Calculated properties

Q: What does DFT-r2SCAN give for the (100) surface plane of Sr2GaTaO6 (strontium gallium tantalate) (I4/m) (8.3 Å film)?
A: The electron affinity is 2.50 eV.

Q: What does DFT-PBEsol give for the KScBr4 (010) surface (Cmmm) (10.6 Å film)?
A: The electron affinity is 4.09 eV.

Task: estimate the DFT-PBE result for a two-dimensional crystal of CoCl2 (cobalt chloride).
Answer: electron affinity 5.89 eV

Task: estimate the HSE06@PBE result for a two-dimensional crystal of PtSSe (remark: doubtful).
Answer: electron affinity 3.97 eV

Task: estimate the DFT-r2SCAN result for the Ga2NP (11-20) surface (P3m1) (5.3 Å film).
Answer: electron affinity 4.25 eV

Q: What does HSE06@PBE give for the (010) surface of Ga2AlN3 (Imm2) (9.5 Å film)?
A: The electron affinity is 3.57 eV.

In the lab, LiF (Fm-3m) shows an electron affinity of 1 eV (nanostructure, 15 nm nanocrystalline film on Si(001), not epitaxial, (e).
Q: What does DFT-r2SCAN give for the (110) surface plane of griceite (lithium fluoride) (4.3 Å film)?
A: The electron affinity is 0.71 eV.

Task: estimate the r²SCAN+D4 result for the AuAlAsBr (010) surface (Cc) (9.1 Å film).
Answer: electron affinity 3.39 eV

Task: estimate the DFT-PBEsol result for the SnCSi6 (11-20) surface (R3m) (3.7 Å film).
Answer: electron affinity 4.55 eV

Task: estimate the SCAN result for the γ-aluminum hydride (010) surface (7.3 Å film) (remark: doubtful: the cells may differ in a second way, such as a distortion that only some of them made, so their differences needn't come from the stated change).
Answer: electron affinity 4.21 eV

When LiNbO3 (R3c) is measured, the electron affinity is 1.5 eV.
Q: What does DFT-PBE give for the rhombohedral lithium niobate (11-20) surface (R3c) (10.3 Å film)?
A: The electron affinity is 3.99 eV.

Q: What does rSCAN give for a two-dimensional crystal of MoSeTe (P63mc) (1 layer) (remark: doubtful)?
A: The electron affinity is 3.55 eV.